Crystal, Symmetry, System, Functional, Remark, Result
HfZrTi2O8, "Pm, monoclinic", +4.5% shear strain between [100] and [010], GGA-PBE, doubtful, orientationally averaged effective hole mass (harmonic average) 5.518 mₑ
B2NAs, "P-4m2, tetragonal", -0.5% biaxial strain in the (110) plane, r²SCAN, -, E(ε) − E(0) 0.799 meV per atom; average in-plane stress (tensile positive) -2.457 GPa
rhombohedral aluminum carbide, -, "+3% biaxial strain in the (0001) plane, other dimensions held", GGA-PBE, -, lowest zone-center optical phonon frequency (negative if imaginary) 170.3 1/cm
SbB5N6, P-6m2, -, PBE+D3(BJ), -, cell volume per atom 11.1 Å^3/atom